monoclinic AgCdICl2 (No. 8) was studied in DFT (PBEsol) (remark: doubtful: the cell and its end members may not have kept one structure), where its mixing energy relative to AgCdCl3 and AgCdI3 in the C2/m structure equals -0.050 meV atom⁻¹.
monoclinic ordered AgCdI2.5Cl0.5 (No. 8) was studied in DFT (r2SCAN) (remark: doubtful: the cell and its end members may not have kept one structure), where its mixing energy relative to AgCdCl3 and AgCdI3 in the C2/m structure equals 3.367 meV atom⁻¹.